Simulation summary

r2SCAN+rVV10 predicts that Br4 Eu1 Sn1 [R-3m] has a DOS at the Fermi level of 0.17 per eV per atom.
r²SCAN predicts that Pd8Ag2Al [C2/m] has a shortest Pd–Al bond length of 2.68 Å, a NN Pd–Pd separation of 2.69 Å and a shortest Pd–Ag bond length of 2.78 Å.
r²SCAN predicts that FeIr [Cm] has a cell volume per atom of 13.3 Å3/atom.
r²SCAN predicts that Mn4 P2 Sc1 [P42/mnm] has an Im ε_inter at ħω = 0.5 eV of 46, an Im ε_inter at ħω = 0.75 eV of 33, an Im ε_inter at ħω = 1 eV of 30, an Im ε_inter at ħω = 1.25 eV of 30, an Im ε_inter at ħω = 1.5 eV of 25 and an Im ε_inter at ħω = 2 eV of 21.
r²SCAN predicts that Ag2 Ba8 Pd1 [C2/m] has a bulk modulus B0 of 13 GPa.
r2SCAN+rVV10 predicts that In3 Se3 Te1 [R-3] has a mean Bader effective charge QB of In of 0.95 e, a mean Bader effective charge QB of Te of -0.64 e and a mean Bader effective charge QB of Se of -0.74 e.
r²SCAN predicts that Sr2Pt2In [C2/c] has an average QTAIM atomic volume of Sr of 19.4 Å3, an average QTAIM atomic volume of Pt of 30.0 Å3 and an average QTAIM atomic volume of In of 27.1 Å3.
r²SCAN gives ScIn4 [I4/m] a size of the In NMR quadrupolar coupling CQ of 185 MHz and a highest pure quadrupole resonance frequency of indium of 30.1 MHz.
r²SCAN gives Mg1 Pt2 Sb2 Zr1 [I-42d] a theoretical minimum direct band gap of 0.35 eV and a theoretical band gap in the presence of spin-orbit coupling of 0.22 eV.
r²SCAN predicts that Au4 Pd1 Pt4 [I4/mmm] has a 4d orbital population per Pd atom (occupied states) of 9.4, an occupied Pd 4d band center relative to the Fermi level of -2.14 eV, a 5d orbital population per Pt atom (occupied states) of 9.1, an occupied Pt 5d band center relative to the Fermi level of -2.73 eV, a 5d orbital population per Au atom (occupied states) of 9.7 and an occupied Au 5d band center relative to the Fermi level of -4.17 eV.
r²SCAN gives C2 Ge2 Hf1 Zr3 [P3m1] a N(EF) with SOC of 0.38 per eV per atom.
HSE06 predicts that K2 O3 Sn1 [Pnma] has a theoretical minimum direct band gap of 3.93 eV, a theoretical band gap in the presence of spin-orbit coupling of 3.93 eV and a theoretical smallest direct gap including spin–orbit coupling (SOC) of 3.93 eV.
r²SCAN predicts that D019 MoCo3 has a shear modulus of elasticity of 121 GPa, a Young's modulus of elasticity of 308 GPa, a Poisson's ratio of 0.28, a volumetric mass density of 9.82 g/cm³, a bulk modulus of 231 GPa and a universal anisotropy index A^U of 0.13.
r²SCAN gives Au1 Ba2 Ge2 Zn1 [P-6m2] a 5p orbital population per Ba atom (occupied states) of 6.0, an occupied Ba 5p band center relative to the Fermi level of -13.49 eV, a 5d orbital population per Au atom (occupied states) of 9.7, an occupied Au 5d band center relative to the Fermi level of -4.64 eV, a 3d orbital population per Zn atom (occupied states) of 10 and an occupied Zn 3d band center relative to the Fermi level of -7.15 eV.
r²SCAN predicts that Cr1 Fr2 H6 Na1 [P-3m1] has a cell volume per atom of 20.2 Å3/atom.
r²SCAN gives Pt2AgGa2 [P4/mbm] a DOS at the Fermi level of 0.21 per eV per atom.
r2SCAN+rVV10 predicts that Mg4 S1 Te3 [Pmm2] has an a-axis hole effective mass of 0.28 m0, a c-axis hole effective mass of 1.5 m0 and an effective hole mass parallel to b of 4.1 m0.
r²SCAN predicts that Li1 Mo6 S8 [R-3] has an average QTAIM atomic volume of Li of 4.4 Å3, an average QTAIM atomic volume of Mo of 13.1 Å3 and an average QTAIM atomic volume of S of 23.8 Å3.
r2SCAN+rVV10 gives C3H7NO2 [Pna21] an energy offset between the first and second valence bands of 0.00 eV.
r²SCAN gives Ag5IO6 [R-3c] a me* (∥ ab) of 0.49 m0 and a me*[001] of 0.61 m0.
r2SCAN+U gives Co1 O4 Pt1 [P21/c] a shear modulus of elasticity of 111 GPa, a Young's modulus of elasticity of 279 GPa, a Poisson's ratio of 0.26, a volumetric mass density of 9.01 g/cm³, a bulk modulus of 189 GPa and a universal anisotropy index A^U of 2.0.
r²SCAN gives Cu4 Ga1 Pd1 [P-3m1] an unscreened intraband plasma energy of 7.58 eV, a first (lowest) plasmon energy of 13.96 eV, a −Re(ε)/Im(ε) at a wavelength of 633 nm of 1.3, a percentage of solar radiation absorbed by an opaque slab of 24 %, a fraction of daylight transmitted by a 10-nm-thick film of 41 % and a hyperbolic bandwidth of 0.00 eV.
r²SCAN predicts that Cu2 H1 K3 O14 P4 [P-1] has an effective mass of holes in the [110] direction of 3.6 m0, a hole effective mass along a direction 14° from [1−10] of 12 m0 and an effective mass of holes at 13° to the ab-plane normal of 38 m0.
HSE06 gives C4H9NOS2 [P-1] a theoretical energy gap of 5.67 eV.